Simulation summary

compound & space group & case & method & remark & result \\
\hline
cubic perovskite BaTiO3 & - & sheared by +1.8% between the [001] and [110] axes & MS2 & - & E_strained − E_unstrained 1.639 meV/atom; tangential stress 2.338 GPa \\
tetragonal PbTiO3 & P4mm & +4.5% uniaxial strain along [110] & DFT-PBEsol & - & E_strained − E_unstrained 14.32 meV/atom; uniaxial stress σ (positive in tension) 8.557 GPa \\
scheelite-type SrMoO4 & I41/a, no. 88 & [001] axis strained uniaxially by +1% & PET-MAD-S 1.6 (machine-learned potential) & - & E_strained − E_unstrained 0.328 meV/atom; uniaxial stress σ (positive in tension) 0.766 GPa \\
CoNiO2 & R-3m, no. 166 & [0001] axis strained uniaxially by -0.75% & PET-OMat-S (machine-learned potential) & - & E_strained − E_unstrained 0.355 meV/atom; uniaxial stress σ (positive in tension) -1.536 GPa \\
Ba2SrTi3O9 & P4/mmm & -3% uniaxial strain along [100] & rigid-ion Morse (force field) & - & E_strained − E_unstrained 5.499 meV/atom; uniaxial stress σ (positive in tension) -4.820 GPa \\
Pb2ZrTiO6 & P4mm & -1% uniaxial strain along [110] & DFT-PBE & - & E_strained − E_unstrained 0.346 meV/atom; uniaxial stress σ (positive in tension) -0.989 GPa \\
ScTeCl & - & atomically thin sheet, in-plane uniaxial ε = +2.4%, ⊥ shortest lattice translation & DFT (r2SCAN) & - & E_strained − E_unstrained 0.507 meV/atom; 2D uniaxial stress σ (positive in tension) 0.149 N/m \\
WMo3S4Se4 & P3m1 & -1.2% biaxial strain in the (0001) plane & GFN1-xTB (tight binding) & doubtful: it relaxed to a cell whose proportions differ from the given one's by over 8% & E_strained − E_unstrained 3.134 meV/atom; mean in-plane stress σ_∥ (positive = tensile) -2.279 GPa \\